## CN2Ti4 [Cmcm, No. 63]
r²SCAN results
enthalpy of formation: -1.4 eV per atom